DFT-PBEsol gives the (11-20) facet of ordered Hf0.5Zr0.5N [P-6m2] (7.9 Å film) a surface energy of 2.8 J/m².

r²SCAN+D3(BJ) gives the (11-20) facet of InAl2N2As [P3m1] (3.5 Å film) a surface energy of 0.7 J/m².

DFT-PBEsol predicts that the (100) facet of Si2CGe [Pmn21] (4.9 Å film) has a surface energy of 1.1 J/m².

PET-OMat-S (machine-learned potential) predicts that the (110) surface of tetragonal WSi2 [I4/mmm] (11.4 Å film) has a surface energy of 2.0 J/m².

DFT (LDA) gives the (0001) surface of α-quartz GeO2 [P3121] (7.5 Å film) a surface energy of 1.0 J/m².

SevenNet-l3i5+D3(BJ) (machine-learned potential) gives the (11-20) facet of CdHgBeTe3 [P3m1] (6.7 Å film) a surface energy of 0.3 J/m².

MACE-MPA-0 (machine-learned potential) predicts that the (100) facet of LaPdGa3 [I-4m2] (6.3 Å film) has a surface energy of 1.0 J/m².

DFT (LDA) gives the (100) facet of Zn5S3SeTe [Imm2] (5.9 Å film) (remark: doubtful: it includes the strain energy of another functional's geometry) a surface energy of 0.6 J/m².